Calculated properties

ScNiP (Pnma) by r²SCAN → states at the Fermi level per eV per atom of its element (Sc 3d) 0.078, states at the Fermi level per eV per atom of its element (Ni 3d) 0.047, states at the Fermi level per eV per atom of its element (P 3p) 0.011
Lu-Ni-In compound Lu$_{2}$Ni$_{2}$In (Cmmm, orthorhombic) by r²SCAN → states at the Fermi level per eV per atom of its element (Lu 5d) 0.43, states at the Fermi level per eV per atom of its element (Lu 4f) 0.003, states at the Fermi level per eV per atom of its element (Ni 3d) 0.39, states at the Fermi level per eV per atom of its element (In 5s) 0.036, states at the Fermi level per eV per atom of its element (In 5p) 0.41
Y-Pt compound Y$_{3}$Pt (Pnma, orthorhombic) by r²SCAN → states at the Fermi level per eV per atom of its element (Y 4d) 1.01, states at the Fermi level per eV per atom of its element (Pt 5d) 0.13
Rh-Ir-Zn compound RhIr$_{2}$Zn$_{5}$ (I4/mmm, tetragonal) by r²SCAN → states at the Fermi level per eV per atom of its element (Rh 4d) 0.37, states at the Fermi level per eV per atom of its element (Ir 5d) 0.38, states at the Fermi level per eV per atom of its element (Zn 3d) 0.016
Zr-Fe-Zn compound Zr$_{3}$FeZn (Fmmm, orthorhombic) by r²SCAN → states at the Fermi level per eV per atom of its element (Zr 4d) 0.90, states at the Fermi level per eV per atom of its element (Fe 3d) 0.72, states at the Fermi level per eV per atom of its element (Zn 3d) 0.015
Hf2Ir3Sn2 (R3m) by r²SCAN → states at the Fermi level per eV per atom of its element (Hf 5d) 0.37, states at the Fermi level per eV per atom of its element (Ir 5d) 0.58, states at the Fermi level per eV per atom of its element (Sn 5s) 0.041, states at the Fermi level per eV per atom of its element (Sn 5p) 0.30
YAgZn10 (Pmmm) by r²SCAN → states at the Fermi level per eV per atom of its element (Y 4d) 1.05, states at the Fermi level per eV per atom of its element (Ag 4d) 0.034, states at the Fermi level per eV per atom of its element (Zn 3d) 0.007
gadolinium nickel boride (Gd$_{3}$Ni$_{19}$B$_{10}$) (C2/m, monoclinic) by r²SCAN → states at the Fermi level per eV per atom of its element (Gd 5d) 0.34, states at the Fermi level per eV per atom of its element (Gd 4f) 0.023, states at the Fermi level per eV per atom of its element (Ni 3d) 0.60, states at the Fermi level per eV per atom of its element (B 2p) 0.28
La$_{8}$As$_{3}$NSe$_{4}$ (R$\bar{3}$m, rhombohedral) by r2SCAN+rVV10 → states at the Fermi level per eV per atom of its element (La 5d) 0.57, states at the Fermi level per eV per atom of its element (La 4f) 0.090, states at the Fermi level per eV per atom of its element (As 4s) 0.002, states at the Fermi level per eV per atom of its element (As 4p) 0.066, states at the Fermi level per eV per atom of its element (N 2p) 0.036, states at the Fermi level per eV per atom of its element (Se 4p) 0.056
Y-Au-Al compound YAu$_{6}$Al (C2/m, monoclinic) by r²SCAN → states at the Fermi level per eV per atom of its element (Y 4d) 0.57, states at the Fermi level per eV per atom of its element (Au 5d) 0.073, states at the Fermi level per eV per atom of its element (Al 3p) 0.41
W-Mo-Fe compound W$_{3}$MoFe$_{8}$ (P3m1, trigonal) by r²SCAN → states at the Fermi level per eV per atom of its element (W 5d) 0.71, states at the Fermi level per eV per atom of its element (Mo 4d) 0.76, states at the Fermi level per eV per atom of its element (Fe 3d) 0.56
La3Al2Si2 (C2/m) by r²SCAN → states at the Fermi level per eV per atom of its element (La 5d) 0.75, states at the Fermi level per eV per atom of its element (La 4f) 0.066, states at the Fermi level per eV per atom of its element (Al 3p) 0.21, states at the Fermi level per eV per atom of its element (Si 3p) 0.18
calcium palladium copper arsenide (Ca$_{2}$PdCu$_{3}$As$_{4}$) (P$\bar{4}$m2, tetragonal) by r²SCAN → states at the Fermi level per eV per atom of its element (Ca 3d) 0.20, states at the Fermi level per eV per atom of its element (Pd 4d) 0.48, states at the Fermi level per eV per atom of its element (Cu 3d) 0.17, states at the Fermi level per eV per atom of its element (As 4s) 0.028, states at the Fermi level per eV per atom of its element (As 4p) 0.49
Ba-Rh compound Ba$_{2}$Rh$_{3}$ (P$\bar{3}$m1, trigonal) by r2SCAN+rVV10 → states at the Fermi level per eV per atom of its element (Ba 5d) 0.43, states at the Fermi level per eV per atom of its element (Rh 4d) 2.05
yttrium platinum germanide (Y$_{3}$Pt$_{7}$Ge$_{2}$) (Cmmm, orthorhombic) by r²SCAN → states at the Fermi level per eV per atom of its element (Y 4d) 0.44, states at the Fermi level per eV per atom of its element (Pt 5d) 0.22, states at the Fermi level per eV per atom of its element (Ge 4s) 0.039, states at the Fermi level per eV per atom of its element (Ge 4p) 0.31
La6IrPd5 (Immm) by r²SCAN → states at the Fermi level per eV per atom of its element (La 5d) 0.83, states at the Fermi level per eV per atom of its element (La 4f) 0.093, states at the Fermi level per eV per atom of its element (Ir 5d) 0.25, states at the Fermi level per eV per atom of its element (Pd 4d) 0.16